Simulation summary

| compound | symmetry | case | measured | functional | result |
|---|---|---|---|---|---|
| Rb2HgSe2 (rubidium mercury selenide) | Ibam, orthorhombic | - | - | G0W0@r2SCAN (with r2SCAN's spin-orbit coupling added) | computed least direct gap by G0W0 with spin-orbit coupling 2.71 eV; computed excess of the least direct gap over the band gap by G0W0 with spin-orbit coupling 0.00 eV |
| Hf5Si3 | P63/mcm | (10-10) surface | - | r2SCAN+rVV10 | surface energy 2.59 J/m² |
| La-Cu-Zn compound LaCu3Zn2 | Cmcm, orthorhombic | - | - | r2SCAN | magnetic moment 0.00 μB per atom |
| Ba-Mg-Ga compound BaMg4Ga2 | Cmmm, orthorhombic | - | - | r2SCAN | magnetic moment 0.00 μB per atom |
| Ba2Zn(PO4)2 | P2_1/c, monoclinic | - | - | r2SCAN | density 4.44 g/cm³; energy above competing phases 85 meV/atom; cohesive energy 5.44 eV/atom |
| SrB2S4 | P21/c | (010) surface | - | r2SCAN | ionization energy 5.89 eV |
| NaCu5Br12 (sodium copper bromide) | P-1, triclinic | (-112)-oriented surface | - | r2SCAN+rVV10 | surface energy 0.17 J/m² |
| AlGeTe | R-3m | - | - | r2SCAN | electronic permittivity by r2SCAN 8.97 |
| molybdenite (MoS2) | P6_3/mmc, hexagonal | - | - | evGW0 | computed band gap 1.45 eV |
| cubic VO | - | non-spin-polarized | VO (Fm-3m): density = 5.92 g/cm³ (crystal contains vacancies, below X-ray density, mass and volume), cohesive energy = 1195 kJ/mol (heats of formation) | r2SCAN | density 6.17 g/cm³; cohesive energy 5.39 eV/atom; states at Fermi level 1.144 per eV per atom |
| Tm5Ir4Si10 (thulium iridium silicide) | P4/mbm, tetragonal | - | - | r2SCAN | volume 17.4 Å³ per atom |
| CaCuSi3 | Cmmm | - | - | r2SCAN | formation energy -0.28 eV per atom |
| Li-In compound Li3In2 | R-3m, rhombohedral | - | - | r2SCAN | shear modulus 26 GPa; Young's modulus 63 GPa |
| Dion–Jacobson RbSr2Nb3O10 | - | - | - | r2SCAN | shear modulus 33 GPa; Young's modulus 89 GPa |
| inverse spinel MgIn2S4 | Imma, orthorhombic | (121)-oriented surface | - | r2SCAN | surface energy 0.56 J/m² |
| VNi6Al | P4/mmm | - | - | r2SCAN+rVV10 | volume 10.8 Å³ per atom |